{"formula": "monoclinic Be2Sn2As3P", "sg": "C2, no. 5", "case": "Cr on the Sn site (Cr_Sn)", "xc": "r2SCAN with HSE06 band edges", "trap level Et − Ev (0/-) [eV]": 0.65, "trap depth Ec − Et (0/-) [eV]": 0.71, "trap level Et − Ev (-/2-) [eV]": 1.29, "trap depth Ec − Et (-/2-) [eV]": 0.07}